At the r²SCAN level, Mg7H4P6O24 [P-1] shows an elastic stiffness C44 of 66.2 GPa, an elastic stiffness C55 of 54.8 GPa, an elastic stiffness C66 of 52.6 GPa, an elastic stiffness C14 of -10.1 GPa, an elastic stiffness C15 of -3.6 GPa and an elastic stiffness C16 of 7.5 GPa.

At the r2SCAN+rVV10 level, VFeTe3 [P2_1/m] shows an elastic stiffness C46 of -3.3 GPa.

According to r2SCAN+rVV10, C16H14Cl2N2O2 [P-1] has an elastic stiffness C44 of 11.7 GPa, an elastic stiffness C55 of 4.4 GPa, an elastic stiffness C66 of 9.5 GPa, an elastic stiffness C14 of -1.3 GPa, an elastic stiffness C15 of -0.1 GPa and an elastic stiffness C16 of -0.5 GPa.

At the r²SCAN level, Sr2RhPd3Sn4 [P-4m2] shows an elastic stiffness C11 of 115 GPa, an elastic stiffness C12 of 48.1 GPa, an elastic stiffness C13 of 78.2 GPa, an elastic stiffness C33 of 114 GPa, an elastic stiffness C44 of 27.7 GPa and an elastic stiffness C66 of 14.0 GPa.

According to r2SCAN+rVV10, C12H8Ag2FeN8 [C2/c] has an elastic stiffness C44 of 13.4 GPa, an elastic stiffness C55 of 34.5 GPa, an elastic stiffness C66 of 8.1 GPa, an elastic stiffness C15 of -26.6 GPa, an elastic stiffness C25 of 8.6 GPa and an elastic stiffness C35 of -8.9 GPa.

According to r²SCAN, PtNiHf2 [P2_1/m] has an elastic stiffness C11 of 251 GPa, an elastic stiffness C12 of 149 GPa, an elastic stiffness C13 of 138 GPa, an elastic stiffness C22 of 256 GPa, an elastic stiffness C23 of 157 GPa and an elastic stiffness C33 of 205 GPa.

At the r²SCAN level, SnAgCu [F-43m] shows an elastic stiffness C11 of 117 GPa, an elastic stiffness C12 of 73.3 GPa and an elastic stiffness C44 of 25.1 GPa.

According to r2SCAN+rVV10, C20H20N2O8Zn [P-1] has an elastic stiffness C44 of 18.5 GPa, an elastic stiffness C55 of 11.8 GPa, an elastic stiffness C66 of 7.9 GPa, an elastic stiffness C14 of 2.4 GPa, an elastic stiffness C15 of -0.8 GPa and an elastic stiffness C16 of 0.3 GPa.

According to r²SCAN, InZnSr [C2/m] has an elastic stiffness C46 of 9.0 GPa.

According to r2SCAN+rVV10, Eu2(C4O4)2(C2O4)·4H2O [P2_1/c] has an elastic stiffness C11 of 56.5 GPa, an elastic stiffness C12 of 25.5 GPa, an elastic stiffness C13 of 14.9 GPa, an elastic stiffness C22 of 33.3 GPa, an elastic stiffness C23 of 13.4 GPa and an elastic stiffness C33 of 49.8 GPa.

At the r2SCAN+rVV10 level, SnCrRbSe4 [Pm] shows an elastic stiffness C44 of 13.4 GPa, an elastic stiffness C55 of 7.1 GPa, an elastic stiffness C66 of 31.3 GPa, an elastic stiffness C15 of -0.3 GPa, an elastic stiffness C25 of -0.5 GPa and an elastic stiffness C35 of -0.4 GPa.

According to r2SCAN+rVV10, C11H9CuIN3O [P-1] has an elastic stiffness C11 of 30.6 GPa, an elastic stiffness C12 of 9.2 GPa, an elastic stiffness C13 of 11.0 GPa, an elastic stiffness C22 of 13.1 GPa, an elastic stiffness C23 of 10.5 GPa and an elastic stiffness C33 of 16.2 GPa.